Simulation summary

gaseous tetraethoxotitanium (Ti(OEt)4), Ti atom (bonded to 4 O), in the isolated-molecule limit; r2SCAN+rVV10; shortest bond length Ti-O 1.80 Å; longest bond length Ti-O 1.81 Å
gaseous tBu⁻, anion of: tert-butyl radical; ωB97M-V//ωB97X-D3(BJ) (remark: the ion is at best metastable); ground-state spin multiplicity 1
one H substituting for O in amorphous Ga₂O₃, H attached to Ga (1.69 Å) and a second Ga (1.79 Å), 2.66 Å from the closest O, charge state q = +1; r2SCAN meta-GGA (remark: a learned potential made the glass; this method's wavenumbers just missed their lab check); highest harmonic wavenumber of H 1496 cm-1; Bader charge of H -0.46 e
amorphous Ta2O5, reaction Ta-O + H2 → Ta-H + H-O of one molecule with one Ta-O bond, at one 2.02 Å bond picked as typical, with the attacked Ta bonded to 6 O, and the leaving O to 2 Ta at an angle of 167° to the bond; r2SCAN+rVV10 (remark: a learned potential made the glass; reducing the cations instead may be far more favourable; the attacked bond doesn't fully break; a higher saddle may lie on the way); zero-point correction to the transition-state energy (relative to the free gas and the empty glass) 0.21 eV
gas-phase reaction VI4 → VI3 + I; a collision-limit estimate on ωB97M(2)//PBE0-D3(BJ) (remark: not checked against measurements); log10 of an upper bound on the high-pressure rate constant in s⁻¹ (200 °C) -7.8; log10 of an upper bound on the high-pressure rate constant in s⁻¹ (300 °C) -3.3; log10 of an upper bound on the high-pressure rate constant in s⁻¹ (400 °C) -0.2
initially clean NiSi(010) (Pnma setting, b the shortest axis) after adsorption of 7.1 H/nm², 1.13 nm² surface cell; r2SCAN+rVV10 (remark: a rebuilt layer, which a real surface needn't reach; from a provisional projection; the starting surface has a lower form); mean ICOHP of the intact back bonds to Ni, Si before the modification (surface Si bonded to 1 H of the added atoms) -2.22 eV; mean ICOHP of the intact back bonds to Ni, Si after the modification (surface Si bonded to 1 H of the added atoms) -2.26 eV
the gas-phase reaction Cr(CO)5(OH2) → Cr(CO)4(OH2) + CO; PBE0-D3(BJ) (remark: this method missed its lab check; a structure keeps a stray imaginary mode); bond dissociation enthalpy at 298 K 145.7 kJ/mol; reaction entropy at 298 K and 1 bar 146 J/(mol K)
(0001)-oriented α-Al₂O₃ with its surface hydroxylated to 15.3 bridging OH per nm², C atom (bonded to 2 H, C and Zn; one of 2 alike) of intact adsorbed ZnEt2, adsorbate coverage of 0.73 per nm²; r2SCAN+rVV10; bond length C-H 1.10 Å; bond length C-C 1.54 Å; bond length C-Zn 1.98 Å; height above the adsorbate-free surface's top heavy atom 3.0 Å